Computed values

GGA-PBE run on Mn₃NaO₆ (space group P1) finished: theoretical density = 4.17 g/cm3, cohesive energy (E_coh) = 4.85 eV per atom
r²SCAN run on C₄NbV₄ (space group I4/m) finished: shear modulus G = 135 GPa, elastic modulus (E) = 342 GPa
GGA-PBE run on Li2Ca6N9 (space group P-3m1) finished: theoretical density = 2.56 g/cm3, energy relative to competing phases = 13 meV/atom, cohesive energy (E_coh) = 4.23 eV per atom, DOS at the Fermi level = 0.38 per eV per atom
optB86b-vdW run on KPdSe₃Ta (space group Cmcm) finished: magnetization M = 0.00 Bohr magnetons per atom
r²SCAN run on NaTmF4 (space group Pmn21) finished: formation enthalpy = -4.04 eV per atom
HSEsol run on strontium cyanamide (space group I4/mcm) finished: calculated lowest direct bandgap = 4.38 eV, theoretical density = 3.92 g/cm3, energy relative to competing phases = 36 meV/atom
r2SCAN+U run on clinopyroxene Ge₂NaO₆V finished: theoretical density = 4.52 g/cm3, energy relative to competing phases = -21 meV/atom
r²SCAN run on AuBaCaCl₂F₃ (space group Cmme) finished: volume per atom = 20.7 Å3/atom
r2SCAN+rVV10 run on B₂BeC₂ (space group Pmmn) finished: calculated band gap Eg = 0.37 eV
r²SCAN run on Ba₄CoO₁₁Ti₃ (space group Cmm2) finished: magnetization M = 0.00 Bohr magnetons per atom
r²SCAN run on Cs₂F₆GaNa (space group P3̄m1) finished: theoretical density = 4.11 g/cm3, energy relative to competing phases = 45 meV/atom, cohesive energy (E_coh) = 4.08 eV per atom
r2SCAN+U run on I₆MnTh (space group R3̄) finished: maximum local magnetic moment = 4.64 μB, μ0M = 0.00 T, energy change from FM to the most stable non-FM ordering = -1 meV per magnetic atom